According to r2SCAN+rVV10, an O dangling bond (backed by two Al) with added H near the interface of amorphous Al2O3 on monolayer MoS2 (0.9 Å into the amorphous Al2O3 from interface 2) (remark: one site in one model; a lower structure may be missing; not checked against measurements) has a binding energy (positive if bound) relative to interstitial H 6.5 Å into the amorphous Al2O3 (Fermi level at the VBM of monolayer MoS2) of 0.52 eV, a binding energy (positive if bound) relative to interstitial H 6.5 Å into the amorphous Al2O3 (Fermi level at mid-gap of monolayer MoS2) of 0.52 eV and a binding energy (positive if bound) relative to interstitial H 6.5 Å into the amorphous Al2O3 (Fermi level at the CBM of monolayer MoS2) of 0.52 eV.